Computed values

* substitutional F at the O site in amorphous InGaZnO₄, oxygen position formerly bound to one zinc (1.91 Å) and three indium atoms (2.09, 2.18, 2.27 Å): DD-PBE0 (remark: a learned potential made the glass; not checked against measurements; one site in one model) reaction energy of filling the O vacancy (negative if favourable) (from ½F2, charge 0 when empty and +1 when filled, Fermi level at the conduction band minimum) -3.53 eV, reaction energy of filling the O vacancy (negative if favourable) (from ½F2, charge +2 when empty and +1 when filled, Fermi level at the conduction band minimum) -5.65 eV
* He + Mn system (two neutral atoms in free space), lowest state found, E(AB) − E(A) − E(B): scalar-relativistic ωB97M-V (remark: not checked against measurements) interaction energy (1.2 Å apart) 5.966 eV, interaction energy (1.3 Å apart) 4.213 eV, interaction energy (1.4 Å apart) 3.037 eV, interaction energy (1.5 Å apart) 2.274 eV, interaction energy (1.6 Å apart) 1.762 eV, interaction energy (1.8 Å apart) 1.133 eV
* wurtzite ZnO with 16.7% Mg on the cation sublattice, (0001) film, +1% biaxial strain, one Zn₄₀Mg₈O₄₈ SQS, lowest-barrier unconstrained switching path found, 48 f.u.: HSE06 on r2SCAN+rVV10 geometries computed band gap (at the transition state) 2.97 eV
* gas-phase dissociative electron attachment e⁻ + Te(SiMe3) → Te + SiMe3⁻: ωB97M-V//ωB97X-D3(BJ) (remark: not checked against measurements) thermochemical threshold energy at 0 K 2.05 eV
* zinc-blende GaP, point defect Ni_Ga: HSE06 (remark: less sure for a partly filled d or f shell; this method missed its lab check) transition level above valence band (0/-1) 0.40 eV, transition level below conduction band (0/-1) 1.86 eV, transition level above valence band (-1/-2) 1.68 eV, transition level below conduction band (-1/-2) 0.58 eV [measured: GaP (F-43m): defect level above the valence band = 500 meV, or 0.5 eV (for Ni, deep acceptor, Ni3+ (d7)), defect level below the conduction band = 0.82 eV (for Ni, acceptor, one of two levels), defect level above the valence band = 1.55 eV (for Ni, double acceptor (-/=)), defect level below the conduction band = 0.82 eV (for Ni, second acceptor, substitutional, DLTS and transient capacitance)]
* non-crystalline In–Ga–Zn oxide with [In]:[Ga]:[Zn] = 1:2:1, O atom (bonded to 3 In and 1 Zn; 3.26 Å from the defect) at an O vacancy (charge 0; the missing O was bonded to 1 In, 2 Ga and 1 Zn; nearest metals Ga at 1.6 Å, In at 1.7 Å, Ga at 2.5 Å, Zn at 2.6 Å and In at 3.8 Å): r2SCAN (remark: such values missed their lab check; a learned potential made the glass) quadrupole coupling C_Q of ¹⁷O -3.41 MHz, field-gradient asymmetry η 0.11
* gaseous LaCp, name: (cyclopentadienyl)lanthanum: ωB97M-V//ωB97X-D3(BJ) (remark: a ground state's spin is unsure; spin-contaminated) change in the anion's energy on relaxing from the neutral's geometry -0.02 eV
* monoclinic ordered Hf₀.₅Zr₀.₅O₂ (space group #4), point defect B_Zr, ordered phase of the alloy: DD-RSH-CAM (remark: a further charge may be stable; this method missed its lab check) highest stable charge 3 e, lowest stable charge -1 e
* clean Ir(111) surface, surface Ir atom (bonded to H and 9 Ir; level with the adsorbate-free surface's top heavy atom; one of 2 alike) beside reacted SiHMe3 (split into C3H9Si (on Ir) and H (on Ir)), areal coverage of 0.98 per square nanometer: PBEsol ΔSCF on r2SCAN+rVV10 geometries (remark: its lab check passed, but had no case like this; other products may be lower) core-level Ir 4f7/2 binding energy (from the Fermi level, calibrated to one measured line) 60.33 eV, core-level Ir 4f7/2 binding-energy shift (relative to the substrate's own line) -0.48 eV
* amorphous SiO₂ surface bearing 4.1 OH groups per nm², reaction O-H* + Ru(EtCp)2 → O-Ru(EtCp)* + EtCpH (Ru(EtCp)2 = bis(ethylcyclopentadienyl)ruthenium) at a full inhibitor layer of trimethoxy(phenyl)silane (bound by SiPh(OMe)3 + H* → SiC8H11O2* + CH4O; 2.1 per nm²), less one molecule per cell,, 1.45 nm² surface unit cell, gas-phase pressure of 10 Pa: transition-state theory on rev-vdW-DF2//r2SCAN+rVV10 (remark: not checked against measurements; one patch of a glass that a learned potential made; the product can fall back, so it assumes a further step that takes 1 s; the reference layer relaxed to a lower form; the slab has a lower form; with estimated vibrations) log10 of the net rate per site in s⁻¹, ignoring competing reactions (150 °C) -19.5, log10 of the net rate per site in s⁻¹, ignoring competing reactions (250 °C) -18.2, log10 of the net rate per site in s⁻¹, ignoring competing reactions (350 °C) -15.2
* wurtzite AlN (space group P63mc), vacancy of Al, charge 0, spin 3/2, about C3v symmetry, nucleus: N with 4 Al at 1.88 to 1.91 Å, 5.04 Å from the atom with the most spin, mean of 3 alike: r2SCAN on HSE06 geometries quadrupole coupling eQVzz/h of ¹⁴N 0.12 MHz, net spin on the atom (in its Voronoi cell) 0.029 electrons
* reaction W(N(CH3)2)* + H* → W* + HN(CH3)2* on Si-terminated tetragonal WSi2(112): rev-vdW-DF2 (remark: this method missed its lab check; only an estimate, as no saddle converged) activation barrier from the separately adsorbed reactants 1.87 eV